Compound & Symmetry & System & Method & Energy relative to the unstrained cell [meV/atom] & Mean in-plane stress, positive in tension [GPa] \\
\hline
WAl$_5$ & R32, #155 & +1% biaxial strain in the (10-10) plane & EAM (force field) & 1.335 & 1.249 \\